| Formula | Space group | Theory | Result |
|---|---|---|---|
| Ag<sub>2</sub>Se<sub>3</sub>Zr | P1, #1 | r²SCAN | calculated lowest direct bandgap 1.19 eV |
| MgNa<sub>2</sub>O<sub>6</sub>Pt<sub>2</sub> | C2/m, #12 | r2SCAN shifted to the HSE06 gap | n(0) 2.12; electronic part of the relative permittivity (ε<sub>el</sub>) 4.50; real part of the complex refractive index at 589 nm 2.19; zero-frequency electronic birefringence Δn(0) 0.266; Δn at 589 nm 0.302; V<sub>d</sub> 21 |
| HfIr<sub>2</sub>Pt | P4/mmm, #123 | r²SCAN | density of states at the Fermi energy including spin-orbit interaction 0.40 per eV per atom; atomization energy per atom with SOC 6.92 eV/atom |
| C<sub>2</sub>H<sub>8</sub>AuClN<sub>4</sub>S<sub>2</sub> | C2/c, #15 | r2SCAN+rVV10 | convex hull distance ΔE<sub>hull</sub> 54 meV atom⁻¹; atomization energy per atom 3.91 eV/atom; mass density 2.96 g/cc; DFT+SOC formation energy -0.316 eV/atom |